LAK on r2SCAN geometries gives an In atom (neighbours O at 2.13, 2.18, 2.18, 2.23, 2.25 and 2.31 Å; nearest metal Zn at 3.17 Å; 3.55 Å from the defect) at interstitial H (charge 0; as H on metal; nearest metals Zn at 1.8 Å, In at 2.4 Å, Zn at 2.6 Å, In at 2.7 Å and Zn at 2.8 Å) in amorphous InGaZnO4 of low density (5.24 g/cm³) (remark: a learned potential made the glass; the structure isn't a minimum in HSE06; this form is never the stable one in HSE06) a spin-up minus spin-down s-electron count in the atomic PAW sphere of -0.002 electrons, a p-orbital spin population in the atom's PAW sphere of -0.002 electrons and an atomic d spin population ρ$_{d}$ within the PAW radius of 0.000 electrons.
rev-vdW-DF2//r2SCAN+rVV10 predicts that HO$_{2}$ adsorbed on hydroxylated α-cristobalite SiO$_{2}$(101) with 4.9 single Si–OH groups per nm² (non-dissociative adsorption, θ = 0.61 nm⁻²) (remark: the same calculation in r2SCAN+rVV10 missed its lab check) has an adsorption energy E$_{ads}$ (negative = exothermic) of -0.74 eV.